Calculated properties

Crystal; Symmetry; Case; Method; Remark; Result
Al2Cu2HTe4; P1, no. 1; -; r2SCAN; -; calculated band gap 0.00 eV
Ni2PrSb2; P4/nmm, no. 129; -; r2SCAN; -; "density 8.36 g/cm^3; energy relative to the most stable decomposition products -6 meV per atom; electronic density of states at the Fermi level N(E_F) 0.40 per eV per atom"
RbNi3Sn5; P6/mmm; (0001) surface, no spin; PBE; -; surface energy per unit area 0.22 J/m²
GdNiZn; P-62m; -; r2SCAN; the magnetic order is undecided; "highest magnetic moment on any atom 7.09 Bohr magnetons; volume magnetization μ_0M 0.00 T; abs(P(E_F)) 0.0 %; lowest energy among non-FM spin configurations, referenced to FM -3 meV per magnetic atom"
MoS2 doped with phosphorus (10^18.5 cm⁻³) and oxygen (10^16.6 cm⁻³) and annealed at 600 °C following growth at 1100 °C in 10^−4 bar of hydrogen with anion share 0.55; -; -; r2SCAN; "hydrogen from H2 or its compound with the anion, whichever gives it the lower chemical potential; an upper limit"; common logarithm of the compensating charge per cubic centimetre 12
SnSiO3; R-3, no. 148; -; DD-RSH-CAM; -; calculated E_g (DD-RSH-CAM) 2.99 eV
double perovskite strontium aluminum niobate; -; -; r2SCAN+rVV10; -; E_f -3.37 eV per atom
Nb5SiSb2; I4/mcm, no. 140; -; r2SCAN; -; magnetization M 0.00 μ_B/atom